Simulation summary

ZrPt₂S₃Se₃ [P3m1, no. 156] | HSE06+D3(BJ) | energy of formation -0.84 eV per atom
RbPN2 [Fd-3m] | BLYP (remark: doubtful: it includes the strain energy of another functional's geometry) | energy of formation -0.36 eV per atom
AlB₂N₂P [P3m1, no. 156] | vdW-DF3-opt2 | energy of formation -0.57 eV per atom
TiW₅Al₂C₄ [P3m1, no. 156] | optB88-vdW (remark: doubtful: it includes the strain energy of another functional's geometry) | energy of formation -0.08 eV per atom
Pb₃SeO₄I₂ [Amm2, no. 38] | r2SCAN+rVV10 | energy of formation -1.09 eV per atom
V₅TaIr₂ [P4̄m2, no. 115] | DFT (PBEsol) | energy of formation -0.47 eV per atom
Ca4Al3GaAs4O4 [P1] | DFT (PBEsol) | energy of formation -1.69 eV per atom
Na₂LaBiTe₄ [P2/m, no. 10] | PET-OMat-S (machine-learned potential) | energy of formation -0.97 eV per atom
B₄N₃P [Pm, no. 6] | rSCAN (remark: doubtful: it includes the strain energy of another functional's geometry) | energy of formation -0.61 eV per atom
BaGa₂As₂ [R3̄m, no. 166] | DFT-LDA (remark: doubtful: it includes the strain energy of another functional's geometry) | energy of formation -0.61 eV per atom
CaYNO [P4/mmm] | RPA@r2SCAN | energy of formation -2.52 eV per atom
TaV5W2 [I4/mmm] | HSE06 hybrid DFT | energy of formation -0.02 eV per atom